{"formula": "amorphous SiO2 surface bearing 4.1 OH groups per nm²", "case": "H2 adsorbed on a full inhibitor layer of butylphosphonic acid (bound by BuPO3H2 + OH* → PC4H10O3* + H2O; 3.4 per nm²), supercell area of 1.45 nm²", "xc": "transition-state theory on ωB97M-V//r²SCAN+rVV10", "remark": "r2SCAN+rVV10 missed its lab check on layers' densities and losses; one patch of a glass that a learned potential made; the slab has a lower form", "log10 of the rate constant of molecular desorption in s⁻¹ (150 °C)": 12.6, "log10 of the rate constant of molecular desorption in s⁻¹ (250 °C)": 12.8, "log10 of the rate constant of molecular desorption in s⁻¹ (350 °C)": 12.8, "log10 of the rate constant of molecular desorption in s⁻¹ (450 °C)": 12.9}
{"formula": "Si(100)-(2×1), with one H on each dimer atom", "case": "methoxo(methyl)bis(methylcyclopentadienyl)hafnium adsorbed, 1.18 nm² cell", "xc": "transition-state theory on rev-vdW-DF2//r²SCAN+rVV10", "remark": "not checked against measurements", "log10 of the rate constant of molecular desorption in s⁻¹ (150 °C)": 12.1}
{"formula": "amorphous Al2O3 surface bearing 7.2 OH groups per nm²", "case": "Mo(CO)6 adsorbed on a full inhibitor layer of hexanethiol (bound by HexSH + OH* → C6H13S* + H2O; 4.5 per nm²), supercell area of 1.11 nm²", "xc": "transition-state theory on ωB97M-V//r²SCAN+rVV10", "remark": "not checked against measurements; one patch of a glass that a learned potential made; the slab has a lower form; with estimated vibrations", "log10 of the rate constant of molecular desorption in s⁻¹ (150 °C)": 12.1, "log10 of the rate constant of molecular desorption in s⁻¹ (250 °C)": 13.0}
{"formula": "bare (110) face of molybdenum", "case": "triethylaluminium adsorbed on a full inhibitor layer of butanethiol (bound by BuSH → C4H9S* + ½ H2; 5.9 per nm²), supercell area of 1.54 nm²", "xc": "transition-state theory on optB88-vdW//r²SCAN+rVV10", "remark": "not checked against measurements; with estimated vibrations", "log10 of the rate constant of molecular desorption in s⁻¹ (150 °C)": 10.3, "log10 of the rate constant of molecular desorption in s⁻¹ (250 °C)": 11.7, "log10 of the rate constant of molecular desorption in s⁻¹ (350 °C)": 12.6}
{"formula": "bare (110) face of tungsten", "case": "tetrakis(dimethylamido)hafnium adsorbed on a full inhibitor layer of isopropanol (bound by iPrOH → C3H7O* + ½ H2; 4.0 per nm²), less one molecule per cell,, supercell area of 1.48 nm²", "xc": "transition-state theory on r²SCAN+rVV10", "remark": "not checked against measurements; with estimated vibrations", "log10 of the rate constant of molecular desorption in s⁻¹ (150 °C)": 11.8}
{"formula": "TiN(100) (clean surface)", "case": "dicarbonyl(methylcyclopentadienyl)(nitrosyl)molybdenum adsorbed on a full inhibitor layer of butanethiol (bound by BuSH → C4H9S* + ½ H2; 5.6 per nm²), less one molecule per cell,, supercell area of 1.78 nm²", "xc": "transition-state theory on optB88-vdW//r²SCAN+rVV10", "remark": "not checked against measurements; the reference layer relaxed to a lower form; with estimated vibrations", "log10 of the rate constant of molecular desorption in s⁻¹ (150 °C)": 10.3, "log10 of the rate constant of molecular desorption in s⁻¹ (250 °C)": 11.8, "log10 of the rate constant of molecular desorption in s⁻¹ (350 °C)": 12.7}
{"formula": "amorphous HfO2 surface bearing 6.7 OH groups per nm²", "case": "(cyclopentadienyl)tris(dimethylamido)hafnium adsorbed on a full inhibitor layer of butyltrihydroxysilane (bound by Si(nBu)(OH)3 + OH* → SiC4H11O3* + H2O; 4.2 per nm²), supercell area of 1.19 nm²", "xc": "transition-state theory on rev-vdW-DF2//r²SCAN+rVV10", "remark": "not checked against measurements; one patch of a glass that a learned potential made; the reference layer relaxed to a lower form; with estimated vibrations", "log10 of the rate constant of molecular desorption in s⁻¹ (150 °C)": 12.6}
{"formula": "hydroxylated monoclinic ZrO2(-111) facet bearing 4.5 bridging OH groups per square nanometer", "case": "tetrakis(dimethylamido)hafnium adsorbed on a full inhibitor layer of (dimethylamino)trimethylsilane (bound by SiMe3(NMe2) + H* → SiC3H9* + C2H7N; 3.0 per nm²), less one molecule per cell,, supercell area of 1.33 nm²", "xc": "transition-state theory on ωB97M-V//r²SCAN+rVV10", "remark": "not checked against measurements; with estimated vibrations", "log10 of the rate constant of molecular desorption in s⁻¹ (150 °C)": 10.9}
{"formula": "bare (111) face of copper", "case": "trichloro(cyclopentadienyl)hafnium adsorbed on a full inhibitor layer of aniline (bound by aniline → C6H6N* + ½ H2; 5.4 per nm²), less one molecule per cell,, supercell area of 1.48 nm²", "xc": "transition-state theory on optB88-vdW//r²SCAN+rVV10", "remark": "not checked against measurements; with estimated vibrations", "log10 of the rate constant of molecular desorption in s⁻¹ (150 °C)": 10.4, "log10 of the rate constant of molecular desorption in s⁻¹ (250 °C)": 11.9, "log10 of the rate constant of molecular desorption in s⁻¹ (350 °C)": 12.8}
{"formula": "clean (001) surface of C54-TiSi2", "case": "tetrakis(dimethylamido)hafnium adsorbed on a full inhibitor layer of acetylacetone (enol) (bound by Hacac → C5H7O2* + H*; 2.6 per nm²), supercell area of 1.57 nm²", "xc": "transition-state theory on r²SCAN+rVV10", "remark": "not checked against measurements; the slab has a lower form; with estimated vibrations", "log10 of the rate constant of molecular desorption in s⁻¹ (150 °C)": 11.8}
{"formula": "bare (0001) face of ruthenium", "case": "bis(ethylcyclopentadienyl)ruthenium adsorbed on a full inhibitor layer of 1-hexyne (bound by BuCCH → C6H9* + ½ H2; 6.3 per nm²), supercell area of 1.57 nm²", "xc": "transition-state theory on r²SCAN+rVV10", "remark": "not checked against measurements; with estimated vibrations", "log10 of the rate constant of molecular desorption in s⁻¹ (150 °C)": 12.5}
{"formula": "amorphous Si2N2O with 1.7 NH2, 3.4 OH and 3.4 NH per nm²", "case": "tetrakis(dimethylamido)hafnium adsorbed, 1.18 nm² cell", "xc": "transition-state theory on rev-vdW-DF2//r²SCAN+rVV10", "remark": "not checked against measurements; crowded by its periodic images; one patch of a glass that a learned potential made; the adsorbed molecule has a nearly broken bond; the slab has a lower form", "log10 of the rate constant of molecular desorption in s⁻¹ (150 °C)": 12.9}
{"formula": "amorphous Si3N4, surface groups: 4.3 NH2/nm² + 4.3 NH/nm²", "case": "HfCl4 adsorbed on a full inhibitor layer of benzoic acid (bound by PhCOOH + NH2* → C7H5O2* + NH3; 4.3 per nm²), supercell area of 1.16 nm²", "xc": "transition-state theory on optB88-vdW//r²SCAN+rVV10", "remark": "not checked against measurements; one patch of a glass that a learned potential made; the slab has a lower form; with estimated vibrations", "log10 of the rate constant of molecular desorption in s⁻¹ (150 °C)": 11.4, "log10 of the rate constant of molecular desorption in s⁻¹ (250 °C)": 12.4, "log10 of the rate constant of molecular desorption in s⁻¹ (350 °C)": 13.0}